DFT results

Q: What does DFT-HSE06 give for the point defect N_i^{0} in lanthanum scandium germanide La3Sc2Ge3 (space group #193) (32-atom cell, from the pure elements) (remark: doubtful: it includes the strain energy of another functional's geometry)?
A: The defect formation energy is -2.87 eV.

Task: estimate the optB86b-vdW result for the point defect v_Se^{0} in ordered CdS0.75Se0.25 (space group #115) (32-atom cell, from the pure elements) (remark: doubtful: it includes the strain energy of another functional's geometry).
Answer: defect formation energy 2.50 eV

Q: What does DFT-PBEsol give for the point defect v_Sr^{0} in Sr-Ir-Ni-Zn compound SrIrNiZn (space group #160) (32-atom cell, from the pure elements)?
A: The defect formation energy is 2.99 eV.

Q: What does DFT-HSE06 give for a neutral N interstitial in Sc6AlN7 (space group R-3) (28-atom cell, from the pure elements) (remark: doubtful: it includes the strain energy of another functional's geometry)?
A: The defect formation energy is 3.61 eV.

Task: estimate the PET-OMat-S+D3(BJ) (machine-learned potential) result for a neutral Sn vacancy in Cd2SnS2Se (space group P3m1) (24-atom cell, from the pure elements).
Answer: defect formation energy 1.31 eV

Q: What does DFT (LDA) give for a neutral Ba vacancy (site 2 of 2) in Ba3Hf2ZrO9 (space group P-3m1) (45-atom cell, from the pure elements) (remark: doubtful: it includes the strain energy of another functional's geometry)?
A: The defect formation energy is 9.31 eV.

Q: What does DFT-r2SCAN give for a neutral Co vacancy (next to 6 Co, 4 Ga and 4 Ge) in Co3Ga2Ge (space group Cmmm) (24-atom cell, from the pure elements) (remark: doubtful)?
A: The defect formation energy is 0.38 eV.

Task: estimate the DFT-HSE06 result for the point defect v_Al^{0} (next to 11 Al and 1 Pt) in Pt-Al compound PtAl8 (space group #139) (27-atom cell, Al-rich) (remark: doubtful: it includes the strain energy of another functional's geometry).
Answer: defect formation energy 0.76 eV

Q: What does DFT-HSE06 give for the point defect v_In^{0} (next to 2 N) in In6NPSb4 (space group #25) (24-atom cell, from the pure elements) (remark: doubtful: it includes the strain energy of another functional's geometry)?
A: The defect formation energy is 2.45 eV.

Task: estimate the WC result for the point defect v_La^{0} in Ba-Mg-La-Co compound BaMg2LaCo (space group #123) (30-atom cell, from the pure elements) (remark: doubtful: it includes the strain energy of another functional's geometry).
Answer: defect formation energy 2.14 eV

Q: What does DFT-HSE06 give for the point defect Au_i^{0} in Ba-Sr-Au compound Ba2SrAu (space group #123) (32-atom cell, from the pure elements) (remark: doubtful: it includes the strain energy of another functional's geometry)?
A: The defect formation energy is -1.52 eV.

Q: What does DFT-r2SCAN give for the point defect C_i^{0} in lanthanum indium nitride La9In3N2 (space group #164) (28-atom cell, from the pure elements)?
A: The defect formation energy is -1.47 eV.